rhombohedral ZrSn(BO$_3$)$_2$ (R-3, #148) by r2SCAN + spin-orbit coupling → valence spin splitting 0.00 meV, valence spin splitting coefficient α 0.00 eV Å, conduction spin splitting 0.00 meV, conduction spin splitting coefficient α 0.00 eV Å